Computed values

* RuNb₄Ti₄ (Fmmm, orthorhombic): r²SCAN shortest Ti–Ru bond length 2.67 Å, distance between nearest niobium atoms 2.73 Å, shortest Ti–Nb bond length 2.78 Å
* SrCo3O(PO4)3 (P21/m): r2SCAN+U shortest P–O bond length 1.52 Å, shortest Co–O bond length 1.85 Å, shortest Sr–O bond length 2.50 Å
* CuNi₁₄As (Amm2, orthorhombic): r²SCAN shortest Ni–As bond length 2.45 Å, distance between nearest nickel atoms 2.46 Å, shortest Ni–Cu bond length 2.47 Å
* ZrPa₂Li₃Se₆ (C2/m, monoclinic): r²SCAN shortest Li–Se bond length 2.64 Å, shortest Zr–Se bond length 2.76 Å, shortest Pa–Se bond length 2.91 Å
* Ni₅P₄ (pentanickel tetraphosphide) (P6₃mc, hexagonal): r²SCAN shortest Ni–P bond length 2.14 Å, distance between nearest phosphorus atoms 2.18 Å
* Ga₄AuPd (I4₁/amd, tetragonal): r²SCAN shortest Pd–Ga bond length 2.56 Å, shortest Au–Ga bond length 2.64 Å
* AlMg₂ (P6̄2m, hexagonal): r²SCAN shortest Mg–Al bond length 2.87 Å
* Ni₂Sc₅Si (I4/mcm, tetragonal): r²SCAN distance between nearest nickel atoms 2.53 Å, shortest Sc–Ni bond length 2.68 Å, shortest Sc–Si bond length 2.92 Å
* Cr₂K₃Cl₇ (I4/mmm, tetragonal): r2SCAN+U+rVV10 shortest Cr–Cl bond length 2.46 Å, shortest K–Cl bond length 3.06 Å
* ordered Ta₁.₅Nb₁.₅Pt (R32, rhombohedral): r²SCAN shortest Ta–Nb bond length 2.58 Å, shortest Ta–Pt bond length 2.85 Å
* sabinaite (Na₄Zr₂TiO₁₆C₄): r²SCAN shortest C–O bond length 1.24 Å, shortest Ti–O bond length 1.89 Å, shortest Zr–O bond length 2.13 Å, shortest Na–O bond length 2.25 Å
* perovskite-type VCdO₃: r2SCAN+U shortest V–O bond length 1.85 Å, shortest Cd–O bond length 2.22 Å
* SnAsO₅H (P1̄, triclinic): r²SCAN shortest H–O bond length 0.98 Å, shortest As–O bond length 1.68 Å, shortest Sn–O bond length 2.03 Å
* Ca2Mg2Cu3 (C2/m): r²SCAN distance between nearest copper atoms 2.34 Å, shortest Mg–Cu bond length 2.59 Å, shortest Ca–Cu bond length 2.80 Å
* LaAg2Al (P63/mmc): r²SCAN shortest Ag–Al bond length 2.73 Å, shortest La–Ag bond length 3.20 Å
* CsPbHgBr5 (C2/c): r2SCAN+rVV10 shortest Hg–Br bond length 2.62 Å, shortest Pb–Br bond length 2.91 Å, shortest Cs–Br bond length 3.51 Å
* BiLi₆NaO₆ (R3̄m, rhombohedral): r²SCAN shortest Li–O bond length 1.92 Å, shortest Bi–O bond length 2.12 Å, shortest Na–Li bond length 2.99 Å
* CuBiFr₂Cl₆ (Fm3̄m, cubic): r2SCAN+rVV10 shortest Cu–Cl bond length 2.51 Å, shortest Bi–Cl bond length 2.73 Å, shortest Fr–Cl bond length 3.70 Å
* SiH₂Cl₆ (C2/c, monoclinic): r2SCAN+rVV10 shortest H–Cl bond length 1.31 Å, shortest Si–Cl bond length 2.02 Å
* ordered Ba₀.₆Sr₀.₂Ca₀.₂ (Cmcm, orthorhombic): r²SCAN shortest Ba–Ca bond length 4.15 Å, shortest Ba–Sr bond length 4.25 Å, distance between nearest strontium atoms 4.25 Å
* Mn₂ScYGe₂C (Cm, monoclinic): r²SCAN shortest Mn–C bond length 1.88 Å, shortest Mn–Ge bond length 2.43 Å, shortest Sc–C bond length 2.44 Å, shortest Y–C bond length 2.56 Å
* C₁₅H₂₃AlSi (P1̄, triclinic): r2SCAN+rVV10 shortest C–H bond length 1.08 Å, distance between nearest carbon atoms 1.36 Å, shortest Si–C bond length 1.86 Å, shortest Al–C bond length 1.97 Å
* NbV4Ir5 (P4/mmm): r²SCAN shortest V–Ir bond length 2.60 Å, distance between nearest niobium atoms 2.78 Å
* NpLiNa₂I₆ (R3, rhombohedral): r2SCAN+rVV10 shortest Li–I bond length 2.96 Å, shortest Np–I bond length 3.10 Å, shortest Na–I bond length 3.11 Å